DFT results

We ran r2SCAN on ScTi3Sn7SbO16 (P21) and found that its formation enthalpy is -2.22 eV/atom.